DFT results

Σ3 [1-10] asymmetric tilt CSL boundary joining the (55-7) and (-1-13) planes in diamond-cubic germanium / DFT (r2SCAN) (remark: not checked against measurements) / work of cohesion of the perfect crystal across the grain-boundary planes: 2.53 J m-2
the Σ17 (410)[001] symmetric tilt grain boundary in bcc Nb / DFT (r2SCAN) (remark: not checked against measurements) / work of cohesion of the perfect crystal across the grain-boundary planes: 4.91 J m-2
(31-44) twin interface in Zr (hcp) / DFT (r2SCAN) (remark: not checked against measurements) / work of cohesion of the perfect crystal across the grain-boundary planes: 3.63 J m-2
(331)/[1-10] symmetric tilt GB of rutile SnO2 / DFT (r2SCAN) (remark: not checked against measurements) / work of cohesion of the perfect crystal across the grain-boundary planes: 3.75 J m-2